Task: estimate the HSE06 result for KBeAs [Cmcm].
Answer: ε<sub>inf</sub> 4.73, wavenumber of the lowest optical phonon at the Γ point 30 cm⁻¹ and ω<sub>max</sub>(Γ) with LO–TO splitting 665 cm⁻¹

Q: What does r²SCAN give for CsGaO2 [I-42d]?
A: The ε<sub>inf</sub> is 3.33, the wavenumber of the lowest optical phonon at the Γ point is 66 cm⁻¹ and the ω<sub>max</sub>(Γ) with LO–TO splitting is 818 cm⁻¹.

Task: estimate the r²SCAN result for Na4 O24 Ti11 [C2/m].
Answer: ε<sub>inf</sub> 4.82, min. optical phonon freq. 30 cm⁻¹, ω<sub>max</sub>(Γ) with LO–TO splitting 1005 cm⁻¹ and in-phase vibration frequency of Na and its periodic replicas 127 cm⁻¹

Q: What does r²SCAN give for K1 O4 V1 Zn1 [I-4]?
A: The ε<sub>inf</sub> is 2.91, the wavenumber of the lowest optical phonon at the Γ point is 68 cm⁻¹, the ω<sub>max</sub>(Γ) with LO–TO splitting is 929 cm⁻¹ and the mean polar phonon frequency is 106 cm⁻¹.

Q: What does r²SCAN give for Cs2CdGe4 [Imm2]?
A: The ε<sub>inf</sub> is 6.17.

Task: estimate the r²SCAN result for KSn2F5 [P3].
Answer: ε<sub>inf</sub> 2.95, wavenumber of the lowest optical phonon at the Γ point 31 cm⁻¹ and ω<sub>max</sub>(Γ) with LO–TO splitting 534 cm⁻¹

Task: estimate the r²SCAN result for Tl4(IO3)I3 [Cm].
Answer: ε<sub>inf</sub> 5.48

Q: What does r²SCAN give for Cs2 O8 Os1 W1 [I-42m]?
A: The ε<sub>inf</sub> is 3.08, the wavenumber of the lowest optical phonon at the Γ point is -26 cm⁻¹ and the ω<sub>max</sub>(Γ) with LO–TO splitting is 1010 cm⁻¹.

Task: estimate the r²SCAN result for sodium lanthanum oxide (NaLaO<sub>2</sub>) [R-3m].
Answer: ε<sub>inf</sub> 3.58, min. optical phonon freq. 103 cm⁻¹, ω<sub>max</sub>(Γ) with LO–TO splitting 515 cm⁻¹ and in-phase vibration frequency of Na and its periodic replicas 156 cm⁻¹

Q: What does r²SCAN give for K1 Na1 O5 Ti2 [Cm]?
A: The ε<sub>inf</sub> is 3.40.

Q: What does r²SCAN give for Ca1 Cl6 La1 Li1 [P3]?
A: The ε<sub>inf</sub> is 3.45.

Q: What does r²SCAN give for Na1 Sc1 Se3 Zn1 [Pnma]?
A: The ε<sub>inf</sub> is 6.35.

Task: estimate the r²SCAN result for Ag1 As1 Cl6 Na2 [R3].
Answer: ε<sub>inf</sub> 4.05

Q: What does r²SCAN give for marcasite-type osmium diphosphide?
A: The ε<sub>inf</sub> is 16.17, the wavenumber of the lowest optical phonon at the Γ point is 157 cm⁻¹, the ω<sub>max</sub>(Γ) with LO–TO splitting is 538 cm⁻¹ and the polar coupling factor 1/ε(∞) − 1/ε(0) is 0.0254.

Task: estimate the r²SCAN result for B1 O3 Sb1 [Pc].
Answer: ε<sub>inf</sub> 3.34

Task: estimate the r²SCAN result for Al2 Pb1 Te4 [I422].
Answer: ε<sub>inf</sub> 10.90

Experimentally, BeO (P63mc) has an electronic permittivity of 2.95 (square of refractive index).
Task: estimate the r²SCAN result for wurtzite BeO [P63mc].
Answer: ε<sub>inf</sub> 2.95, wavenumber of the lowest optical phonon at the Γ point 340 cm⁻¹, ω<sub>max</sub>(Γ) with LO–TO splitting 1112 cm⁻¹ and mean polar phonon frequency 720 cm⁻¹

Task: estimate the HSE06 result for phosphoryl nitride (PON) [I2<sub>1</sub>2<sub>1</sub>2<sub>1</sub>].
Answer: ε<sub>inf</sub> 2.93, wavenumber of the lowest optical phonon at the Γ point 220 cm⁻¹ and ω<sub>max</sub>(Γ) with LO–TO splitting 1498 cm⁻¹

Q: What does r²SCAN give for BeThB2O6 [P21]?
A: The ε<sub>inf</sub> is 3.97, the wavenumber of the lowest optical phonon at the Γ point is 72 cm⁻¹, the ω<sub>max</sub>(Γ) with LO–TO splitting is 1206 cm⁻¹ and the mean polar phonon frequency is 130 cm⁻¹.

Task: estimate the r²SCAN result for Al1 Ge1 Na1 Se4 [I222].
Answer: ε<sub>inf</sub> 5.18

Task: estimate the r²SCAN result for K1 Li1 Na2 O8 S2 [C2/c].
Answer: ε<sub>inf</sub> 2.34, min. optical phonon freq. -94 cm⁻¹ and ω<sub>max</sub>(Γ) with LO–TO splitting 1252 cm⁻¹

Q: What does r²SCAN give for cesium fluoroborate (CsBF<sub>4</sub>) [F-43m]?
A: The ε<sub>inf</sub> is 1.83, the min. optical phonon freq. is 52 cm⁻¹, the ω<sub>max</sub>(Γ) with LO–TO splitting is 1126 cm⁻¹ and the width of the range with a negative dielectric constant within the 770–1250 cm⁻¹ window is 67 cm⁻¹.

Q: What does r²SCAN give for Ra2LuPaO6 [Fm-3m]?
A: The ε<sub>inf</sub> is 4.18, the wavenumber of the lowest optical phonon at the Γ point is -72 cm⁻¹ and the ω<sub>max</sub>(Γ) with LO–TO splitting is 756 cm⁻¹.

Q: What does r²SCAN give for Sr7H12Br2 [P-6]?
A: The ε<sub>inf</sub> is 3.77, the wavenumber of the lowest optical phonon at the Γ point is 69 cm⁻¹, the ω<sub>max</sub>(Γ) with LO–TO splitting is 1067 cm⁻¹ and the mean polar phonon frequency is 186 cm⁻¹.